Calculations on Sb on Se's site in RhPSe [P213] (in the growth that favours it most) with r²SCAN with HSE06 band edges yield a formation energy with Fermi level at valence band top (charge 0) of 1.81 eV and a formation energy with Fermi level at valence band top (charge -1) of 1.82 eV. With r²SCAN with HSE06 band edges, we obtain for Al on Ti's site in Hf3TiO8 [I-42m] (in the growth that favours it most) (remark: further charges may be stable) a formation energy with Fermi level at valence band top (charge +3) of -1.08 eV, a formation energy with Fermi level at valence band top (charge +2) of -0.19 eV, a formation energy with Fermi level at valence band top (charge +1) of 0.69 eV and a formation energy with Fermi level at valence band top (charge -1) of 2.52 eV. Calculations on a (0001) slab of BiSb<sub>2</sub>Te<sub>4</sub> [R-3m] (terminated by Te over Sb) with r²SCAN+rVV10 yield a surface energy of 0.19 J/m2. With r²SCAN, we obtain for the (21-30) surface of 2H-CuScO2 [P63/mmc] (ending in CuO2 over 2 Sc, from the bulk band edges) an ionization potential of 4.52 eV. Calculations on a (001) slab of piemontite (Ca<sub>2</sub>MnAl<sub>2</sub>Si<sub>3</sub>O<sub>12</sub>(OH)) (terminated by H (out of O<sub>2</sub>H) over O, O (out of CaO) and 2 Al, from the bulk band edges) with r²SCAN+U yield an ionization potential of 6.24 eV. Calculations on a Sr dopant on an Ag site in AgScS<sub>2</sub> [P-3m1] with r²SCAN with HSE06 band edges (remark: further charges may be stable) yield a transition level above valence band (+1/0) of 1.92 eV and a transition level below conduction band (+1/0) of 0.01 eV. Calculations on diffusion of interstitial Mg in magnesium tetraboride [Pnma] (path: the easiest) with HSE06 on a learned potential's paths yield a migration barrier of 0.28 eV. With r²SCAN with HSE06 band edges, we obtain for a F dopant on a S site in β-indium(III) sulfide (Wyckoff position 16h (0, 0.01, 0.08), at the chemical potential limit most favourable to the defect) (remark: further charges may be stable) a formation energy with Fermi level at valence band top (charge +1) of -1.44 eV and a formation energy with Fermi level at valence band top (charge 0) of 0.41 eV. With r²SCAN, we obtain for a (111) slab of Nb<sub>6</sub>Co<sub>16</sub>Si<sub>7</sub> G phase (terminated by 3 Co over Co and, on the other side, terminated by 3 Nb over 3 Co) a mean surface energy of 2.80 J/m² and a mean tensile surface stress averaged over directions of 1.2 N/m. Calculations on a (001) slab of farringtonite-type cobalt(II) phosphate (terminated by a half layer of Co over O) with r²SCAN+U yield an outer atoms move out from slab middle (Co) of -1.27 Å. Calculations on a (10-1) slab of Y<sub>4</sub>Mg<sub>3</sub>Ru<sub>2</sub> [P2/m] (terminated by YMg over Y) with r²SCAN yield a work function of 3.10 eV. Calculations on a S dopant on an O site in magnesium selenate [Cmcm] (Wyckoff site 8f, x = 0, y = 0.24, z = 0.04, chemical potentials fixed by the decomposition phases) with r²SCAN with HSE06 band edges yield a formation energy with Fermi level at valence band top (charge +4) of 1.65 eV, a formation energy with Fermi level at valence band top (charge +3) of 2.18 eV, a formation energy with Fermi level at valence band top (charge +2) of 1.41 eV, a formation energy with Fermi level at valence band top (charge +1) of 3.71 eV, a formation energy with Fermi level at valence band top (charge 0) of 7.08 eV and a formation energy with Fermi level at valence band top (charge -2) of 18.06 eV. With r²SCAN, we obtain for a randomly mixed alloy of SrAg<sub>0.75</sub>Cu<sub>0.25</sub>As [P6<sub>3</sub>/mmc] a formation energy of -0.92 eV/atom. With r²SCAN+rVV10, we obtain for the (001) surface of AgMg2InTe4 [I-42m] (ending in half a plane of Mg over 2 Te) an outer atoms move out from slab middle (Mg) of -2.49 Å. Calculations on Ba vacancy in Ba4Hf3O10 [I4/mmm] (site 4e at 0 0 0.3, in the growth that favours it most) with r²SCAN with HSE06 band edges (remark: further charges may be stable) yield a formation energy with Fermi level in mid gap of 0.45 eV. With r²SCAN, we obtain for a (100) slab of Y<sub>6</sub>P<sub>2</sub>Se<sub>3</sub>S [C2/m] (terminated by YPSe over Y) a work function of 2.82 eV. Calculations on an O-site vacancy in monoclinic zirconium dioxide [P2<sub>1</sub>/c] with PBE0 yield a transition level above valence band (+2/+1) of 4.04 eV, a transition level above valence band (+1/0) of 4.41 eV and a transition level above valence band (0/-1) of 5.37 eV. Calculations on a (101) slab of Ca<sub>2</sub>Ir<sub>2</sub>In [Immm] (terminated by a half layer of In over Ca) with r²SCAN yield an outer atoms move out from slab middle (In) of -0.24 Å. With r²SCAN, we obtain for a (20-1) slab of Ca<sub>2</sub>NiSn<sub>2</sub> [C2/m] (terminated by Ca over Ca and Sn) a surface energy of 0.59 J/m2. Calculations on a (0001) slab of Ag<sub>3</sub>VSe<sub>3</sub>S [R3m] (terminated by 3 Ag over S, from the bulk band edges) with HSE06 yield an ionization potential of 6.53 eV. Calculations on a Se-site vacancy in AgGaSiSe<sub>4</sub> [I-4] with r²SCAN+rVV10 with HSE06 band edges yield a zero phonon line (hole capture at charge -1) of 1.49 eV, a relaxation energy (hole capture at charge -1) of 0.25 eV, a mean phonon energy (hole capture at charge -1) of 25 meV, a lower bound on the Huang Rhys factor (hole capture at charge -1) of 10.0, a classical barrier to nonradiative capture (hole capture at charge -1) of 1.54 eV and an emission peak if radiative (hole capture at charge -1) of 1.24 eV. Calculations on a (10-11) slab of GdNi<sub>3</sub> [R-3m] (terminated by a half layer of Gd over Ni) with r²SCAN yield a moment within spheres of topmost atoms (Gd) of 7.08 μB and a moment within spheres of topmost atoms (Ni) of 0.40 μB. Calculations on a (101) slab of Ba<sub>3</sub>ZrRuO<sub>7</sub> [I4mm] (terminated by a half layer of Ba over O, Ba and O) with r²SCAN yield a mean surface energy of 0.97 J/m² and a mean tensile surface stress averaged over directions of 1.7 N/m. With r²SCAN, we obtain for the (101) surface of CaRuZn [Imma] (ending in Ca over Ru) a work function of 3.03 eV.